| crystal | symmetry | case | theory | remark | result |
|---|---|---|---|---|---|
| inward diffusion of H at the Ni/Si-terminated NiSi(010) surface | - | axes b < a < c, the most weakly bound atom of an adsorbed layer of 10.4 H atoms/nm² (6 per cell), with the others left on the surface, from its most stable site on the surface to that up to 2.15 Å deep, no tunneling | r²SCAN+rVV10 + harmonic transition-state theory on rescaled rev-vdW-DF2 geometries and vibrations | not checked against measurements | log₁₀(k/s⁻¹) at 200 °C 0.0; log₁₀(k/s⁻¹) at 300 °C 2.3; log₁₀(k/s⁻¹) at 400 °C 3.9 |
| O-adsorbed TiN(100) (θ = 16.8 O/nm², initially adsorbate-free surface) | - | removal of one surface atom as Ti(g), 0.71 nm² cell | RPBE//r²SCAN+rVV10 | not checked against measurements; a rebuilt layer, which a real surface needn't reach; an upper bound; the slab may be too thin | energy required for removal at the least strongly held site found, any ligands being taken from the surface 11.18 eV |
| monolayer InTe isostructural with GaSe, on a monolayer of polar Ga₂Se₃ isostructural with α-In₂Se₃ | - | √3×√3 on 2×2 cells, rotated by 30°, the polar layer strained to fit, the polar layer's dipole towards GaSe-type InTe, which lies on its fourfold side | rev-vdW-DF2 | not checked against measurements | valence band maximum with respect to the top-surface vacuum level -4.925 eV; vacuum-aligned CBM (top-side vacuum reference) -4.268 eV |
| amorphous GaZnO_x (Ga/Zn = 1/5) | - | O atom (bonded to 4 Zn at 1.90 to 1.98 Å), defect-free, quenched sample 4 | HSE06 on r²SCAN geometries | such values missed their lab check; a learned potential made the glass | ¹⁷O quadrupolar coupling constant C_Q -1.72 MHz |
| gaseous ScEtCl2 | - | name: dichloro(ethyl)scandium | G0W0@ωB97X-D3(BJ)//ωB97X-D3(BJ) | not checked against measurements | ionisation energy of occupied level 13, counted from the highest, degenerate levels grouped 39.5 eV |
| PH3 adsorbed on bare Cu(110) | - | coverage 0.93 per nm², intact | vdW-DF2 | the same calculation in r2SCAN+rVV10 missed its lab check | electronic adsorption energy ΔE_ads, exothermic negative -0.61 eV |
| HfZrO4 | Pc | W on Hf's site next to Y on Zr's site, an ordered alloy, in its lowest form at each charge | HSE06 | the supercell may bias an open shell's anisotropy; not checked against measurements | biaxial strain coefficient of the formation energy, (001) plane, tensile strain positive, charge state q = 0 -34 meV/%; slope of defect formation energy vs. axial tensile strain, uniaxial stress in the [100] direction, q = 0 -4 meV/% |
| the reaction H2O2* → 2 OH* on Mo(110) precovered with 8.9 Cl per nm² | - | 1.12 nm² cell | RPBE//rev-vdW-DF2 | not checked against measurements; an adsorbed state may be short-lived; only a state on top of the layer, and a chemisorbed one may have been missed; the layer rearranges into a higher form than its reference, and a lower one may exist | reaction energy for separately adsorbed reactants and products -3.55 eV |
| diamond cubic silicon | - | Bi–C defect pair (Bi_Si–C_Si), net spin 0 μB at charge +1 and 1 μB at charge 0 | r2SCAN | such barriers missed their lab check, and real ones can be far lower | Marcus barrier for electron capture in charge state +1 0.02 eV; Marcus activation energy for hole capture by the defect in charge state 0 0.08 eV |
| a-SiO₂ (4.1 OH/nm²) | - | Ge atom (in Cl2Ge; bonded to 2 Cl, and to 2 O of the surface) of the adsorbed product of the step O-H* + O-GeCl3* → (O)2GeCl2* + HCl (earlier: GeCl4 binds at O-H and loses Cl as HCl), coverage 0.69 per nm² | HSE06 ΔSCF on r²SCAN+rVV10 geometries | not checked against measurements; one small patch, and a learned potential made the glass; the surface is metastable, as it has a lower form; a 3p hole stands in for the 3d one; the product may have lower forms | ΔEB(Ge 3d5/2) relative to Ge bound to 4 Cl in GeCl₄(g) -0.83 eV |
| bixbyite indium oxide | Ia3̄, #206 | N at an interstitial site (Nᵢ), net spin 0 μB at charge +3 and 1 μB at charge +2 | HSE06 | from an extrapolated curve; such values missed their lab check | energy released on relaxing charge state +2 from the equilibrium geometry of charge state +3 to its own 1.57 eV; Huang–Rhys factor in charge state +2, starting from the geometry of charge state +3 36 |
| monoclinic hafnium oxide | - | C–In defect pair (C_O–In_Hf), charge 0, spin 1/2, on the O site with 3 Hf at a mean 2.08 Å, about C1 symmetry, nucleus: Hf with 7 O at 2.04 to 2.26 Å, 3.02 Å from the atom with the most spin | r²SCAN on HSE06 geometries | the isotropic part lacks core polarization | isotropic hyperfine coupling constant of ¹⁷⁷Hf 29.4 MHz; axial part (A∥ − A_iso)/2 of the ¹⁷⁷Hf hyperfine tensor 1.79 MHz |
| amorphous ZrSiO₄ network | - | one Ar atom, at one cell's bottleneck, in a ring of 2 Zr, 3 Si and 5 O atoms, centred 1.68 Å from the nearest atom of the undisturbed glass, closest contact Ar to O 2.59 Å, at the transition state | r²SCAN+rVV10 | a learned potential made the glass; bonds of the glass change | argon partial charge from Bader analysis 0.00 e; max. glass-atom displacement 1.04 Å; glass deformation energy E_def 1.72 eV |
| the reaction Pt(CH2CHCH2)2* → Pt(CH2CHCH2)* + CH2CHCH2* on Si-terminated PtSi(011) (axes b < a < c) precovered with 3.8 CH2CHCH2 per nm² | - | 1.58 nm² cell | rev-vdW-DF2 | this method missed its lab check on clean surfaces' barriers; the layer rearranges into a higher form than its reference, and a lower one may exist; no saddle, and the path may rise further | barrier along the proposed path, relative to the adsorbed reactant 0.44 eV |
| O vacancy in the near-interface region of amorphous SiO₂ on a single MoS₂ layer | - | 5.1 Å into the amorphous SiO2 from interface 1, at a site bonded to 2 Si | HSE06+D3(BJ) | one site in one model | total spin moment in charge state 0 0.00 μB; closest Si–Si distance across the vacancy at charge 0 2.33 Å |
| interstitial H near the interface of Al2O3 on Al0.25Ga0.75N(0001) | - | 5.1 Å into the amorphous Al2O3 from interface 1, the Ga face, (0001), of Al0.25Ga0.75N against Al2O3, bonded to 1 O at charge +1, bonded to 2 Al at charge -1 | r2SCAN | one site in one model; the H stays a proton, with its electrons on the stack's own atoms; its depth differs with its charge; the same calculation in HSE06 missed its lab check | effective correlation energy U for defect charge q = 0 -3.29 eV |
| ZnInGaO₄ (indium gallium zinc oxide) | R3m, #160 | Nb replacing In (Nb_In), ordered model, charge +2 | HSE06 (partly with r²SCAN force constants) + T-matrix | not checked against measurements; the defect's scattering is probably a little low; a charged defect's resonance can depend on the cell's size; the change in the bonds probably reaches beyond the atoms calculated; the real, disordered material conducts heat much less well | f_res,min from the phonon scattering phase shifts, sharp or broad resonance 2.0 THz |
| a regular Al-O bond near the interface of amorphous Al2O3 on SnO(001) | - | 1.5 Å into the amorphous Al2O3 from interface 1, total charge 0, reaction: Al-O + H2 → Al-H + H-O | RPBE | one path at one site in one model; not checked against measurements | Ea,fwd 0.41 eV; reverse barrier 0.52 eV; reaction energy, ΔE -0.11 eV |
| Si0.5Ge0.5(100)-(2×1), with one F on each dimer atom | - | etch step F(g) → F (on the site's own Si), with the surface's Si-Si parted (the first reaction of F• near the Si-Ge dimer bond of (*GeF)(*Si)2SiF), at a site where one Si atom starts bonded to F at 1.59, Si at 2.35, Si at 2.36, Ge at 2.47 Å, 1.22 nm² cell | r²SCAN+rVV10 | its electronic state is in doubt; one random arrangement of the alloy | bond length of the newly formed Si–F bond in the product state 1.59 Å |
| α-alumina | - | O–O defect pair (Oᵢ–Oᵢ), charge +2, C1 symmetry, atom: the defect's O with the shorter distance to its nearest O, with 1 O and 1 Al as neighbours | r2SCAN | - | Einstein frequency along the stiffest axis (all other atoms fixed) 838 cm⁻¹; middle principal Einstein frequency of the atom with the rest of the lattice held fixed 537 cm⁻¹; single-atom vibrational frequency in the softest direction with all other atoms frozen 397 cm⁻¹ |
| crystalline SiGe (F-43m) containing 6.25 Zn_Ge impurities per hundred Ge sites (1.5×10²¹ cm⁻³) | - | ordered alloy, periodic array of neutral dopants, at the undoped r2SCAN lattice, no spin-orbit coupling | r2SCAN | the same calculation in HSE06 missed its lab check | optical m* (undoped host, RBA, same hole density p) 0.390 m_0; unscreened plasmon energy of the undoped host at matched hole density in the rigid-band approximation (RBA) 3.22 eV |
| CoCl₂⁻ + AsH₃ dissociation channel of gas-phase CoCl₂(AsH₃)⁻ (a loose complex of fragments) | - | - | ωB97M-V//ωB97X-D3(BJ) | not checked against measurements | reaction energy for dissociation at 0 K 0.14 eV |
| amorphous In-Ga-Zn-O (In:Ga:Zn = 2:1:3) | - | O atom (bonded to 2 In and 1 Zn; 3.44 Å from the defect) at an O vacancy (charge +2; the missing O was bonded to 1 Ga and 3 Zn; nearest metals Zn at 2.2 Å, Ga at 2.2 Å, Zn at 2.2 Å, Zn at 2.6 Å and Ga at 3.2 Å) | r2SCAN | such values missed their lab check; a learned potential made the glass; includes a lasting rearrangement of the glass | ¹⁷O quadrupolar coupling constant C_Q 4.95 MHz; asymmetry parameter η of the electric field gradient tensor 0.21 |
| CuCl(110) surface | - | top Cu atom (originally bonded to 3 Cl) carrying 1 PMe3, 1.60 nm² cell | r²SCAN+rVV10 | the whole slab distorted, so it may not be the real surface | q_Bader(Cu) 0.48 e; Σq_Bader over the ligands 0.28 e; outward displacement of the Cu atom 0.68 Å; shortest Cu–surface bond length 2.29 Å; residual coordination number of the Cu atom to the surface 3 |